Computed values

At the r²SCAN with HSE06 band edges level, ReB2/AlN(10-10) (remark: this method failed its lab check) shows a φ_Bn of 2.40 eV and a φ_Bp of 3.21 eV.
At the r²SCAN+rVV10 with HSE06 band edges level, GaSe monolayer on an Al(110) electrode (remark: this method failed a lab check: a barrier's change between two contacts, against spectra) shows a φ_Bn of 0.639 eV and a φ_Bp of 2.349 eV.
According to r²SCAN with HSE06 band edges, α-FeSi2/Si(001), with Er segregated at the interface (remark: this method failed its lab check; 4f levels left out) has a φ_Bn of 0.46 eV and a φ_Bp of 0.66 eV.
At the r²SCAN with HSE06 band edges level, Gd3Si5/Si(111), with Sb segregated at the interface (remark: this method failed its lab check; 4f levels left out) shows a φ_Bn of 0.04 eV and a φ_Bp of 1.08 eV.
At the r²SCAN+rVV10 with HSE06 band edges level, Re(0001) on BaF2(111) (fluorite structure) shows a φ_Bn of 3.04 eV.
At the r²SCAN+rVV10 with HSE06 band edges level, a Pt(111) coating on Si2N2O(110) (sinoite type) shows a φ_Bn of 4.58 eV.
According to HSE06 hybrid DFT, the interface between Ag(110) and GaAs(110) (remark: an idealized interface; the same calculation in r2SCAN failed its lab check on Si and Ge) has a Schottky barrier height for electrons, φ_Bn of 0.81 eV and a Schottky barrier height to p-type material, φ_Bp of 0.54 eV.
According to r²SCAN+rVV10 with HSE06 band edges, TaIrTe4(001) [Pmn21]/CuInSe2(101) [I-42d] (remark: this method failed a lab check: a barrier's change between two metals on one substrate) has a φ_Bn of 0.14 eV and a φ_Bp of 0.60 eV.
According to r²SCAN+rVV10 with HSE06 band edges, MoTe2(001) [P21/m]/AuI(001) [P42/ncm] (remark: this method failed a lab check: a barrier's change between two metals on one substrate) has a φ_Bn of 1.72 eV and a φ_Bp of 0.38 eV.
At the r²SCAN with HSE06 band edges level, NbRh3/InGaP2(001) (remark: this method failed its lab check) shows a φ_Bn of 0.52 eV and a φ_Bp of 1.22 eV.
According to r²SCAN+rVV10 with HSE06 band edges, a CuZn(110) coating on LiNbO3(11−20) (lithium niobate type) has a φ_Bn of 0.66 eV.
At the r²SCAN+rVV10 with HSE06 band edges level, PtSe2 monolayer on a graphite electrode (remark: this method failed a lab check: a barrier's change between two contacts, against spectra) shows a φ_Bn of 0.511 eV and a φ_Bp of 1.23 eV.
At the r²SCAN with HSE06 band edges level, Mo2N on SiGe(001) (remark: this method failed its lab check) shows a φ_Bn of 0.71 eV and a φ_Bp of 0.32 eV.
At the r²SCAN+rVV10 with HSE06 band edges level, Ti3InN(110) [Pm-3m]/ZnSnP2(110) [I-42d] (remark: this method failed a lab check: a barrier's change between two metals on one substrate) shows a φ_Bn of 1.12 eV and a φ_Bp of 0.60 eV.
According to r²SCAN+rVV10 with HSE06 band edges, Ni(001) on LaPO4(010) (monazite structure) has a φ_Bn of 3.82 eV.
According to r²SCAN+rVV10 with HSE06 band edges, Fddd TiGe2(010) on Fm-3m SrS(100) (remark: this method failed a lab check: a barrier's change between two metals on one substrate) has a φ_Bn of 0.89 eV and a φ_Bp of 2.53 eV.
According to r²SCAN with hybrid band edges, the a-CaO/WSe2 monolayer interface (remark: a learned potential made the glass; this method failed its lab check) has a conduction-band edge of CaO above that of WSe2 of 2.471 eV and a valence-band edge of WSe2 above that of CaO of 0.534 eV.
At the r²SCAN+rVV10 with HSE06 band edges level, NbRh3(100) [Pm-3m]/MgIn2S4(100) [Fd-3m] (remark: this method failed a lab check: a barrier's change between two metals on one substrate) shows a φ_Bn of 0.70 eV and a φ_Bp of 2.03 eV.
At the r²SCAN+rVV10 with HSE06 band edges level, Pm-3m LaCd(100) on I41/amd NbBO4(110) (remark: this method failed a lab check: a barrier's change between two metals on one substrate) shows a φ_Bn of 0.44 eV and a φ_Bp of 3.86 eV.
At the r²SCAN+rVV10 with HSE06 band edges level, Hf(10-11) [P63/mmc]/CdSe(110) [F-43m] (remark: this method failed a lab check: a barrier's change between two metals on one substrate) shows a φ_Bn of -0.42 eV and a φ_Bp of 1.81 eV.
According to r²SCAN with hybrid band edges, amorphous Al0.9Zn0.1O1.45 on 4H-SiC (remark: a learned potential made the glass; this method failed a lab check: barrier for electrons) has a conduction-band edge of Al0.9Zn0.1O1.45 above that of 4H-SiC of 0.44 eV.
According to r²SCAN with HSE06 band edges, Rh on Ge(111) has a φ_Bn of 0.66 eV and a φ_Bp of -0.01 eV. Experiment gives Rh on Ge a Schottky barrier for electrons of 0.4 eV (300 K, n-type, highest reported value).
At the r²SCAN with HSE06 band edges level, Cd/H-terminated diamond(001) (remark: this method failed its lab check) shows a φ_Bn of 4.85 eV and a φ_Bp of 0.45 eV.
According to r²SCAN+rVV10 with HSE06 band edges, a Rh(001) coating on Sr-terminated SrHfO3(101) (orthorhombic perovskite type) has a φ_Bn of 2.76 eV.
According to r²SCAN+rVV10 with HSE06 band edges, FePt(100) [P4/mmm]/Lu2Si2O7(110) [C2/m] (remark: this method failed a lab check: a barrier's change between two metals on one substrate) has a φ_Bn of 1.67 eV and a φ_Bp of 5.06 eV.
According to r²SCAN+rVV10 with HSE06 band edges, Fm-3m HfN(100) on I-42m Cu2CdSnTe4(001) (remark: this method failed a lab check: a barrier's change between two metals on one substrate) has a φ_Bn of 0.37 eV and a φ_Bp of 0.14 eV.
At the r²SCAN with HSE06 band edges level, Y3Ge5 on 4H-SiC(0001) (remark: this method failed its lab check) shows a φ_Bn of 1.25 eV and a φ_Bp of 1.89 eV.
According to r²SCAN+rVV10 with HSE06 band edges, PdSe2 monolayer on a NiAl(110) electrode (remark: the sheet didn't stay whole; this method failed a lab check: a barrier's change between two contacts, against spectra) has a φ_Bn of 1.004 eV and a φ_Bp of 1.241 eV.
According to r²SCAN with HSE06 band edges, Pt3In/AlGaN2(0001) (remark: this method failed its lab check) has a φ_Bn of 1.67 eV and a φ_Bp of 2.51 eV.
According to r²SCAN with HSE06 band edges, ScPt on GaN(0001) (remark: this method failed its lab check) has a φ_Bn of 0.46 eV and a φ_Bp of 2.70 eV.
At the r²SCAN+rVV10 with HSE06 band edges level, Hf(0001) [P63/mmc]/SrTiO3(100) [Pm-3m] (remark: this method failed a lab check: a barrier's change between two metals on one substrate) shows a φ_Bn of 0.04 eV and a φ_Bp of 3.29 eV.
At the r²SCAN+rVV10 with HSE06 band edges level, a Zn(0001) coating on Ta2O5(111) (B-type pentoxide type) shows a φ_Bn of 0.88 eV.